First-principles data

| Crystal | Symmetry | System | Method | Result | observed |
|---|---|---|---|---|---|
| wurtzite BP | - | - | GFN1-xTB (tight binding) | elastic modulus C44 114.1 GPa; νH 0.171; Vickers hardness HV from an empirical formula 20.69 GPa; longitudinal sound velocity vl (polycrystalline) 10.92 km/s; transverse elastic wave velocity in the polycrystal 6.880 km/s; ΘD (elastic) 985.2 K | BP (F-43m): Poisson's ratio = 0.19, Knoop hardness = 32 GPa, Debye temperature = 985 K |
| cubic Pt3Ta | Pm-3m | - | DFT-PBEsol | elastic modulus C44 80.05 GPa; νH 0.372; longitudinal sound velocity vl (polycrystalline) 4.409 km/s; transverse elastic wave velocity in the polycrystal 1.990 km/s; ΘD (elastic) 268.4 K | - |
| rhombohedral ordered GaSe0.75S0.25 | R3m | - | PET-OMat-S+D3(BJ) (machine-learned potential) | elastic modulus C44 9.92 GPa | - |
| rhombohedral AlGaIn2Se6 | R3 | - | SevenNet-l3i5 (machine-learned potential) | elastic modulus C44 6.67 GPa; νH 0.405; longitudinal sound velocity vl (polycrystalline) 3.727 km/s; transverse elastic wave velocity in the polycrystal 1.491 km/s; ΘD (elastic) 173.8 K | - |
| trigonal ordered In0.5Sc0.5N | P3m1 | - | SevenNet-0 (machine-learned potential) | elastic modulus C44 42.29 GPa; νH 0.355; longitudinal sound velocity vl (polycrystalline) 6.147 km/s; transverse elastic wave velocity in the polycrystal 2.911 km/s; ΘD (elastic) 393.0 K | - |
| Cd2HgS2Se | P3m1 | - | SevenNet-l3i5 (machine-learned potential) | elastic modulus C44 12.84 GPa | - |
| rocksalt LaTe | Fm-3m | - | WC | elastic modulus C44 8.39 GPa; νH 0.330 | - |
| hexagonal Co3Nb2Ni | P63/mmc | - | PET-OMat-S (machine-learned potential) | elastic modulus C44 51.94 GPa; νH 0.327; longitudinal sound velocity vl (polycrystalline) 5.706 km/s; transverse elastic wave velocity in the polycrystal 2.896 km/s; ΘD (elastic) 413.4 K | - |
| rhombohedral Hf2MgO6Zn | R3 | - | SevenNet-0+D3(BJ) (machine-learned potential) | elastic modulus C44 53.81 GPa; νH 0.333; longitudinal sound velocity vl (polycrystalline) 5.518 km/s; transverse elastic wave velocity in the polycrystal 2.763 km/s; ΘD (elastic) 408.2 K | - |
| tetragonal AsB2Sb | P-4m2 | at the lattice parameters of B2SbP | PET-OMat-S (machine-learned potential) | elastic modulus C44 125.7 GPa; νH 0.223; longitudinal sound velocity vl (polycrystalline) 6.898 km/s; transverse elastic wave velocity in the polycrystal 4.117 km/s; ΘD (elastic) 552.5 K | - |
| hexagonal Fe6Ga6Mg | P6/mmm | - | MACE-MPA-0 (machine-learned potential) | elastic modulus C44 47.54 GPa; νH 0.272; longitudinal sound velocity vl (polycrystalline) 5.219 km/s; transverse elastic wave velocity in the polycrystal 2.919 km/s; ΘD (elastic) 400.7 K | - |
| rhombohedral GeO6PbZn2 | R3 | - | MACE-MPA-0 (machine-learned potential) | elastic modulus C44 58.39 GPa; νH 0.326; longitudinal sound velocity vl (polycrystalline) 5.823 km/s; transverse elastic wave velocity in the polycrystal 2.958 km/s; ΘD (elastic) 438.8 K | - |